Computed values

clean Si(111)-2×2 with adatoms, band of the symmetric Si-H stretch of SiH2 bonded to two Si (one mode per cell) at the reacting site after the step Si2H6(g) → Si2H5* + H* (at an adatom and the nearest rest atom (bare Si and bare Si)), 1.5 nm² surface cell by DFT (PBEsol) (remark: not checked against measurements; the product may have lower forms) => IR intensity per cell from the dynamic dipole normal to the surface 2.4 km/mol
isolated H⁰–Al⁰ atom pair, lowest-energy electronic state found by scalar-relativistic r²SCAN => ΔE from the lowest to the next-lowest electronic configuration found at R = 0.25 Å 0.70 eV, ΔE from the lowest to the next-lowest electronic configuration found at R = 0.3 Å 0.65 eV, ΔE from the lowest to the next-lowest electronic configuration found at R = 0.35 Å 0.67 eV, ΔE from the lowest to the next-lowest electronic configuration found at R = 0.4 Å 0.77 eV, ΔE from the lowest to the next-lowest electronic configuration found at R = 0.45 Å 0.58 eV, ΔE from the lowest to the next-lowest electronic configuration found at R = 0.5 Å 0.34 eV